Calculated properties

At the r2SCAN on HSE06 geometries level, a Ni substitutional on Ga in GaN (charge 0, spin 3/2, about C3v symmetry, nucleus: N with 1 Ni at 1.95 Å and 3 Ga at 1.95 Å, 1.95 Å from the atom with the most spin, mean of 4 alike) shows a ¹⁴N nuclear quadrupole coupling constant of 0.15 MHz and a local spin population from Voronoi analysis of 0.229 electrons.

At the DD-PBE0 on HSE06 geometries level, C on Si's site next to interstitial H in beta-Si3N4 in P63/m (charge 0, spin 1/2, about Cs symmetry, nucleus: N with 1 C at 1.44 Å and 2 Si at 1.77 Å, 1.44 Å from the atom with the most spin) (remark: this charge is never the stable one; the sign means little, as η is near 1) shows a ¹⁴N nuclear quadrupole coupling constant of 2.99 MHz.

According to HSE06, interstitial Al in wurtzite AlN in P63mc (charge +2, spin 1/2, about C3v symmetry, nucleus: N with 4 Al at 1.88 to 1.90 Å, 4.72 Å from the atom with the most spin, mean of 3 alike) (remark: this charge is never the stable one) has a ¹⁴N nuclear quadrupole coupling constant of 0.09 MHz, a local spin population from Voronoi analysis of 0.004 electrons, a site-projected net spin of s character (PAW sphere) of 0.001 electrons and a l = 1 component of the spin population in the atom's PAW sphere of 0.001 electrons.

According to r2SCAN on HSE06 geometries, a vacant O site in sinoite (Si2N2O) (charge +1, spin 1/2, about Cs symmetry, nucleus: N with 3 Si at 1.69 to 1.75 Å, 1.69 Å from the atom with the most spin, mean of 2 alike, the higher in isotropic coupling's size of 2 such) (remark: this charge is never the stable one) has a ¹⁴N nuclear quadrupole coupling constant of -1.85 MHz and a local spin population from Voronoi analysis of 0.056 electrons.